r2SCAN+rVV10 predicts that the etch step CHF3(g) → CHF2 (on 1 Pd) + F (on 3 Pd) (CHF3 breaking its C-F bond) on uncovered Pd(111) surface (surface area of 1.05 nm² per cell) (remark: r2SCAN+rVV10's magnetism here may be an artefact) has a Bader charge of the reacting Pd atom in the activated complex of 0.10 e, a Bader charge of the reacting C atom in the activated complex of 1.48 e and a Bader charge of the reacting F atom in the activated complex of -0.59 e.